Computed values

## inward O diffusion at Ru(0001), weakest-bound of 6 O adatoms per supercell (10.5 atoms/nm²), from its preferred subsurface site in the top 2.15 Å to its preferred site 2.15 to 4.3 Å below the surface, others still adsorbed
r2SCAN+rVV10 + harmonic transition-state theory on rescaled rev-vdW-DF2 geometries and vibrations results
remark: not checked against measurements
base-10 logarithm of the rate constant in s⁻¹ at 200 °C: -10.6
base-10 logarithm of the rate constant in s⁻¹ at 300 °C: -6.5
base-10 logarithm of the rate constant in s⁻¹ at 400 °C: -3.6

## amorphous phase of Al3O3N, reaction Al-N + H2 → Al-H + H-N of one molecule with one Al-N bond, scission of one typical 1.89 Å bond, first shell of attacked Al: 1 O + 3 N, of departing N: 4 Al, Al–N–Al angles involving this bond 82°, 88° and 114°
transition-state theory on r2SCAN+rVV10 results
remark: not checked against measurements; a learned potential made the glass; other bonds change too; the search is unsure in glasses with a metal; rough, as the saddle's unstable mode wasn't resolved; the attacked bond doesn't fully break; no tunnelling or back reaction
decadic logarithm of the rate coefficient in s⁻¹ for a molecule in the site neighbouring the bond at 400 °C: 7.6
lg r at 400 °C (reaction frequency r per bond in s⁻¹, gas uptake equilibrated at 1 bar): -15.9
decadic logarithm of the rate coefficient in s⁻¹ for a molecule in the site neighbouring the bond at 900 °C: 9.9
lg r at 900 °C (reaction frequency r per bond in s⁻¹, gas uptake equilibrated at 1 bar): -6.4

## H diffusion from a deeper to a shallower site at Co/Si-terminated CoSi2(110), the weakest-bound atom of a 9.9 H atoms/nm² adlayer (8 per cell), others kept on the surface, from its most stable site 2.15–4.3 Å deep to its most stable site within 2.15 Å below the surface, tunnelling neglected
r2SCAN+rVV10 + harmonic transition-state theory on rescaled rev-vdW-DF2 geometries and vibrations results
remark: not checked against measurements
base-10 logarithm of the rate constant in s⁻¹ at 200 °C: 11.3
base-10 logarithm of the rate constant in s⁻¹ at 300 °C: 11.6
base-10 logarithm of the rate constant in s⁻¹ at 400 °C: 11.8

## inward diffusion of P at the Si-terminated C49-TiSi2(021) surface, axes a < c < b, 1.2 P atoms/nm², from its most stable site on the surface to that up to 2.37 Å deep
r2SCAN+rVV10 + harmonic transition-state theory on rescaled rev-vdW-DF2 geometries and vibrations results
remark: not checked against measurements; the real surface would probably be partly covered by its own adatoms; the saddle leads to a state with a displaced host atom
base-10 logarithm of the rate constant in s⁻¹ at 200 °C: -30.5
base-10 logarithm of the rate constant in s⁻¹ at 300 °C: -23.1
base-10 logarithm of the rate constant in s⁻¹ at 400 °C: -17.9